Task: estimate the PET-MAD-S 1.6 (machine-learned potential) result for Mo₂V in C2/m (remark: without LO-TO splitting).
Answer: highest optical phonon frequency at Γ 259 1/cm

Task: estimate the PBEsol result for the GaZnAg₃Mg (001) surface in P2₁/m (slab thickness = 8.9 Å).
Answer: density of states within about 0.2 eV of the Fermi energy 0.335 states/eV per atom

Q: What does PBEsol give for the PtRu₄ (101̄0) surface in P6₃/mmc (slab thickness = 9.4 Å)?
A: The density of states within about 0.2 eV of the Fermi energy is 1.297 states/eV per atom.

Q: What does TM give for In substituting for Sn in La9ScSn2 in P4/mmm (1 in 4)?
A: The density of states within about 0.4 eV of the Fermi energy is 1.334 states/eV per atom.

Q: What does SOGGA11 give for a neutral Co-on-C antisite in La2CoCuC in P4/mmm (30-atom cell, from the pure elements) (remark: doubtful: it includes the strain energy of another functional's geometry)?
A: The energy of formation is 1.9 eV.

Task: estimate the BEEF-vdW result for neutral V(Cl) in MoCs₂Cl₄I₂ in I4/mmm (36 atoms per supercell).
Answer: calculated HOMO-LUMO gap 0.000 eV

Q: What does BEEF-vdW give for the (100) surface of TaMnPt2 in I4/mmm (7.7 Å film)?
A: The density of states within about 0.2 eV of the Fermi energy is 0.880 states/eV per atom, the spin polarisation in the vicinity of the Fermi level is -12.71 % and the maximum site-projected spin moment is 4.049 μB.

Task: estimate the HSE06 result for Ti(Hf) in GaHfF₅ in C2/c (on 1 of 4 sublattice sites).
Answer: calculated largest eigenvalue gap in the neighborhood of the Fermi level 3.395 eV and calculated HOMO-LUMO gap 3.395 eV

Task: estimate the r2SCAN result for the Ga₂Ag₃Sc₂ (100) surface in Cmmm (slab thickness = 10.3 Å) (remark: doubtful: the differences between the cells may be largely numerical noise or rounding).
Answer: work function Φ 3.9 eV

Task: estimate the PBEsol result for ordered Sn₀.₀₆₂₅Ge₀.₀₆₂₅Si₀.₈₇₅ in I4̄m2.
Answer: unit-cell parameter a 7.799 Å and lattice parameter c 11.03 Å

Task: estimate the PBEsol result for dizirconium silicide (Zr₂Si) in I4/mmm.
Answer: density of states within about 0.2 eV of the Fermi energy 0.551 states/eV per atom

Q: What does MACE-MPA-0 (machine-learned potential) give for the CuNiPd (110) surface in I4mm (slab thickness = 5.6 Å)?
A: The γ_surf is 1.5 J/m2.

Task: estimate the HSE06 result for a (101̄0)-oriented slab of Al₃Ni₂CoZr₃ (approximately 12 Å thick, indexed in the ordered unit cell, with Pd on the outermost Ni sites).
Answer: density of states within about 0.2 eV of the Fermi energy 0.516 states/eV per atom

Q: What does PBEsol give for the Cr₅V₄ (110) surface in I4/mmm (slab thickness = 18.3 Å)?
A: The γ_surf is 3.1 J/m2.

Task: estimate the r2SCAN result for neutral V(N) (next to 3 Ge and 1 Zr) in Zr₃Ge₃N₈ in Imm2 (28 atoms per supercell).
Answer: mean outward NN displacement Δr around the defect 0.008 Å and greatest distance moved by any host atom 0.137 Å

Task: estimate the SevenNet-l3i5 (machine-learned potential) result for CuPd₂Sc in Fmmm.
Answer: volume 16 Å³/atom